DFT results

a collision-limit estimate on ωB97M-V//PBE0-D3(BJ) with Lindemann falloff run on gas-phase reaction Ru(cymene)(tmm) → Ru(cymene) + tmm, cymene: p-cymene, tmm: trimethylenemethane (remark: not checked against measurements; unsure, as CCSD(T) disagrees; a species has a lower, rearranged form) finished: common logarithm of an upper bound to k in s⁻¹ at 300 °C, N2 bath gas at 100 Pa = -22.9
a collision-limit estimate on r2SCAN-D4//PBE0-D3(BJ) with Lindemann falloff run on gas-phase reaction SiH3OH → SiH2OH + H (remark: not checked against measurements) finished: common logarithm of an upper bound to k in s⁻¹ at 300 °C, N2 bath gas at 100 Pa = -17.9
a collision-limit estimate on CCSD(T)//PBE0-D3(BJ) with Lindemann falloff run on gas-phase reaction CH3CHCCCH2 → CH2CHCCCH2 + H (remark: not checked against measurements) finished: common logarithm of an upper bound to k in s⁻¹ at 300 °C, N2 bath gas at 100 Pa = -13.0
a collision-limit estimate on PBE0-D3(BJ) with Lindemann falloff run on gas-phase reaction SiH3OCH3 → SiH3O + CH3 (remark: not checked against measurements) finished: common logarithm of an upper bound to k in s⁻¹ at 300 °C, N2 bath gas at 100 Pa = -16.3
a collision-limit estimate on PBE0-D3(BJ) with Lindemann falloff run on gas-phase reaction cyclo[C(CH3)CH2CH2CH2CH2CH] → cyclo[C(CH3)CH2CH2CH2CHCH] + H (remark: not checked against measurements) finished: common logarithm of an upper bound to k in s⁻¹ at 300 °C, N2 bath gas at 100 Pa = -12.9
a collision-limit estimate on CCSD(T)//PBE0-D3(BJ) with Lindemann falloff run on the gas-phase reaction MoOF2 → MoOF + F (remark: not checked against measurements) finished: common logarithm of an upper bound to k in s⁻¹ at 300 °C, N2 bath gas at 100 Pa = -34.2
a collision-limit estimate on ωB97M(2)//PBE0-D3(BJ) with Lindemann falloff run on gas-phase reaction MoO2(acac)2 → MoO(acac)2 + O, acac: acetylacetonate (remark: not checked against measurements; a ground state's spin is unsure; the products need a change of spin) finished: common logarithm of an upper bound to k in s⁻¹ at 300 °C, N2 bath gas at 100 Pa = -30.9
a collision-limit estimate on ωB97M-V//PBE0-D3(BJ) with Lindemann falloff run on gas-phase reaction SiCl3N(C(CH3)(NCH3))(CH3) → SiCl3NC(CH3)(NCH3) + CH3 (remark: not checked against measurements) finished: common logarithm of an upper bound to k in s⁻¹ at 300 °C, N2 bath gas at 100 Pa = -13.3
a collision-limit estimate on ωB97M(2)//PBE0-D3(BJ) with Lindemann falloff run on gas-phase reaction SiH3OCH(CH3)2 → SiH3OCHCH3 + CH3 (remark: not checked against measurements) finished: common logarithm of an upper bound to k in s⁻¹ at 300 °C, N2 bath gas at 100 Pa = -14.3
a collision-limit estimate on CCSD(T)//PBE0-D3(BJ) with Lindemann falloff run on the gas-phase reaction CH2F2 → CHF2 + H (remark: not checked against measurements) finished: common logarithm of an upper bound to k in s⁻¹ at 300 °C, N2 bath gas at 100 Pa = -24.9
a collision-limit estimate on r2SCAN-D4//PBE0-D3(BJ) with Lindemann falloff run on the gas-phase reaction Mo(PhEt)2 → Mo(cyclo[C(CH2)CHCHCHCHCH])(PhEt) + CH3, PhEt: ethylbenzene (remark: not checked against measurements) finished: common logarithm of an upper bound to k in s⁻¹ at 300 °C, N2 bath gas at 100 Pa = -5.9
a collision-limit estimate on ωB97M-V//PBE0-D3(BJ) with Lindemann falloff run on gas-phase reaction ScCp3 → ScCp2 + Cp (remark: not checked against measurements) finished: common logarithm of an upper bound to k in s⁻¹ at 300 °C, N2 bath gas at 100 Pa = -5.1
a collision-limit estimate on r2SCAN-D4//PBE0-D3(BJ) with Lindemann falloff run on gas-phase reaction Co(acac)2 → Co(CH3C(O)CHCO)(acac) + CH3, acac: acetylacetonate (remark: not checked against measurements; a ground state's spin is unsure) finished: common logarithm of an upper bound to k in s⁻¹ at 300 °C, N2 bath gas at 100 Pa = -7.8
a collision-limit estimate on ωB97M(2)//PBE0-D3(BJ) with Lindemann falloff run on the gas-phase reaction WOCl2 → WOCl + Cl (remark: not checked against measurements; a ground state's spin is unsure) finished: common logarithm of an upper bound to k in s⁻¹ at 300 °C, N2 bath gas at 100 Pa = -27.1
a collision-limit estimate on r2SCAN-D4//PBE0-D3(BJ) with Lindemann falloff run on gas-phase reaction Al(CH3)2Br → Al(CH3)Br + CH3 (remark: not checked against measurements) finished: common logarithm of an upper bound to k in s⁻¹ at 300 °C, N2 bath gas at 100 Pa = -11.0
a collision-limit estimate on PBE0-D3(BJ) with Lindemann falloff run on the gas-phase reaction AlH2(CH3) → AlH2 + CH3 (remark: not checked against measurements) finished: common logarithm of an upper bound to k in s⁻¹ at 300 °C, N2 bath gas at 100 Pa = -13.6
a collision-limit estimate on CCSD(T)//PBE0-D3(BJ) with Lindemann falloff run on the gas-phase reaction WO2I → WO2 + I (remark: not checked against measurements) finished: common logarithm of an upper bound to k in s⁻¹ at 300 °C, N2 bath gas at 100 Pa = -16.0
a collision-limit estimate on PBE0-D3(BJ) with Lindemann falloff run on gas-phase reaction CH3CN → CH2CN + H (remark: not checked against measurements) finished: common logarithm of an upper bound to k in s⁻¹ at 300 °C, N2 bath gas at 100 Pa = -19.8
a collision-limit estimate on CCSD(T)//PBE0-D3(BJ) with Lindemann falloff run on gas-phase reaction Al(CH3CH(CH2)CH3)Cl2 → AlCl2 + CH3CH(CH2)CH3 (remark: not checked against measurements) finished: common logarithm of an upper bound to k in s⁻¹ at 300 °C, N2 bath gas at 100 Pa = -11.0
a collision-limit estimate on PBE0-D3(BJ) with Lindemann falloff run on gas-phase reaction SiH3F → SiH2F + H (remark: not checked against measurements) finished: common logarithm of an upper bound to k in s⁻¹ at 300 °C, N2 bath gas at 100 Pa = -20.0
a collision-limit estimate on PBE0-D3(BJ) with Lindemann falloff run on gas-phase reaction cyclo[C(CH3)(SiI3)CHCHCHCH] → cyclo[C(CH3)(SiI2)CHCHCHCH] + I (remark: not checked against measurements) finished: common logarithm of an upper bound to k in s⁻¹ at 300 °C, N2 bath gas at 100 Pa = -8.4
a collision-limit estimate on r2SCAN-D4//PBE0-D3(BJ) with Lindemann falloff run on gas-phase reaction PhMe → cyclo[CCHCHCHCHCH] + CH3 (remark: not checked against measurements) finished: common logarithm of an upper bound to k in s⁻¹ at 300 °C, N2 bath gas at 100 Pa = -17.8
a collision-limit estimate on ωB97M-V//PBE0-D3(BJ) with Lindemann falloff run on gas-phase reaction Al(C2H5)2I → Al(C2H5)I + C2H5 (remark: not checked against measurements) finished: common logarithm of an upper bound to k in s⁻¹ at 300 °C, N2 bath gas at 100 Pa = -8.9
a collision-limit estimate on PBE0-D3(BJ) with Lindemann falloff run on gas-phase reaction Al(CH3CH(CH2)CH3)2Cp → Al(CH3CH(CH2)CH3)Cp + CH3CH(CH2)CH3 (remark: not checked against measurements) finished: common logarithm of an upper bound to k in s⁻¹ at 300 °C, N2 bath gas at 100 Pa = -6.1
a collision-limit estimate on CCSD(T)//PBE0-D3(BJ) with Lindemann falloff run on the gas-phase reaction CH3CH2C(O)CHCHCCH → CH2C(O)CHCHCCH + CH3 (remark: not checked against measurements) finished: common logarithm of an upper bound to k in s⁻¹ at 300 °C, N2 bath gas at 100 Pa = -12.9
a collision-limit estimate on ωB97M-V//PBE0-D3(BJ) with Lindemann falloff run on gas-phase reaction CHCCCH → CHCCC + H (remark: not checked against measurements) finished: common logarithm of an upper bound to k in s⁻¹ at 300 °C, N2 bath gas at 100 Pa = -31.8
a collision-limit estimate on ωB97M-V//PBE0-D3(BJ) with Lindemann falloff run on gas-phase reaction WOI2 → WOI + I (remark: not checked against measurements) finished: common logarithm of an upper bound to k in s⁻¹ at 300 °C, N2 bath gas at 100 Pa = -15.1
a collision-limit estimate on r2SCAN-D4//PBE0-D3(BJ) with Lindemann falloff run on gas-phase reaction Al(CH3CH(CH2)CH3)3 → Al(CH3CH(CH2)CH3)2 + CH3CH(CH2)CH3 (remark: not checked against measurements) finished: common logarithm of an upper bound to k in s⁻¹ at 300 °C, N2 bath gas at 100 Pa = -6.0
a collision-limit estimate on ωB97M-V//PBE0-D3(BJ) with Lindemann falloff run on gas-phase reaction Ir(C2H4)2Cp → Ir(C2H4)2 + Cp (remark: not checked against measurements) finished: common logarithm of an upper bound to k in s⁻¹ at 300 °C, N2 bath gas at 100 Pa = -12.1
a collision-limit estimate on r2SCAN-D4//PBE0-D3(BJ) with Lindemann falloff run on the gas-phase reaction H2O2 → 2 OH (remark: not checked against measurements) finished: common logarithm of an upper bound to k in s⁻¹ at 300 °C, N2 bath gas at 100 Pa = -7.0
a collision-limit estimate on PBE0-D3(BJ) with Lindemann falloff run on gas-phase reaction CH3C(O)CHCO → OCCHCO + CH3 (remark: not checked against measurements) finished: common logarithm of an upper bound to k in s⁻¹ at 300 °C, N2 bath gas at 100 Pa = -12.5
a collision-limit estimate on ωB97M-V//PBE0-D3(BJ) with Lindemann falloff run on gas-phase reaction SiCl3CH3 → CH3 + SiCl3 (remark: not checked against measurements) finished: common logarithm of an upper bound to k in s⁻¹ at 300 °C, N2 bath gas at 100 Pa = -17.9